Computed values

r2SCAN with HSE06 band edges run on SrMgSbF (space group P4/nmm), interstitial H, in the growth that favours it most finished: ΔE_f(q = +1) with the Fermi energy at the VBM = 1.15 eV, ΔE_f(q = -1) with the Fermi energy at the VBM = 2.38 eV